CuAsCl (P-3m1, No. 164)
functional: r2SCAN+rVV10
net spin moment: 0.0 μB per atom

RbTaF6 (R-3, No. 148)
functional: DFT-r2SCAN
electronic contribution to the dielectric constant from r2SCAN: 2.19

CsOH·2H2O (I4mm, No. 107)
functional: DFT-r2SCAN
theoretical density: 3.08 g/cm³
decomposition energy (negative if stable): 19 meV atom⁻¹
cohesive energy Ec: 3.53 eV/atom

Pb2Pd(SeO3)2Cl2 (P21/c, No. 14)
functional: DFT-r2SCAN
average volume per atom: 18 A^3/atom

TlMnSe2 (I-4m2, No. 119)
functional: DFT-r2SCAN
net spin moment: 1.0 μB per atom

L21 Au2ZrIn
functional: the RPA on formation and cohesion (on PBEsol's orbitals)
E_coh (RPA): 4.21 eV/atom

LiRuGe (I4/mmm)
functional: DFT-r2SCAN
net spin moment: 0.0 μB per atom

Bi2Pd5O8 (P-4m2, No. 115)
functional: r2SCAN+rVV10
theoretical density: 9.20 g/cm³
cohesive energy Ec: 4.14 eV/atom

As5N2S8Cl5 (P1, No. 1)
functional: r2SCAN+D4
ΔEf: -0.2 eV/atom

Cs2PtHg (Cmcm)
functional: DFT-r2SCAN
theoretical density: 6.85 g/cm³
decomposition energy (negative if stable): 91 meV atom⁻¹
cohesive energy Ec: 2.04 eV/atom
D(EF): 0.16 per eV per atom

V4C3 (Pm-3m, No. 221)
functional: DFT-r2SCAN
bulk modulus B: 264 GPa

Ba3Co3O8 (P21/m, No. 11)
functional: r2SCAN+U
largest site-resolved magnetic moment: 2.88 μB
volume magnetization μ0M: 0.00 T
E(lowest non-FM order) − E(FM): -175 meV per magnetic atom

LuTl3B (Pm-3m, No. 221)
functional: DFT-r2SCAN
theoretical density: 10.89 g/cm³
decomposition energy (negative if stable): 951 meV atom⁻¹
cohesive energy Ec: 2.69 eV/atom
D(EF): 0.51 per eV per atom

BeMnF4 (I41/amd, No. 141)
functional: r2SCAN+U
ΔEf: -3.2 eV/atom

NaCo4O8 (I4/m, No. 87)
functional: DFT-r2SCAN
remark: the magnetic order is undecided
net spin moment: 0.0 μB per atom

ordered PdI2.5Br0.5 (Cc, No. 9)
functional: DFT-HSE06
calculated band gap: 0.5 eV

TlScS2 (P-3m1, No. 164)
functional: DFT-HSE06
average volume per atom: 24 A^3/atom

Na2MgSi (P63/mmc, No. 194)
functional: DFT-r2SCAN
average volume per atom: 24 A^3/atom

Nb2Rh6B (P-3m1)
functional: DFT-r2SCAN
ΔEf: -0.5 eV/atom

RbAgC2 (P42/mmc, No. 131)
functional: DFT-r2SCAN
ΔEf: 0.3 eV/atom

LiTaO2 (P63/mmc, No. 194)
functional: DFT-PBE
net spin moment: 0.0 μB per atom

MnCl3 (R-3, No. 148)
functional: r2SCAN+U
theoretical density: 3.01 g/cm³
decomposition energy (negative if stable): 82 meV atom⁻¹

LiFe2VS4 (P-42m)
functional: r2SCAN+rVV10
net spin moment: 0.0 μB per atom

LiNiRh2 (Imm2)
functional: DFT-r2SCAN
theoretical density: 9.01 g/cm³
decomposition energy (negative if stable): 42 meV atom⁻¹
cohesive energy Ec: 4.35 eV/atom
D(EF): 0.77 per eV per atom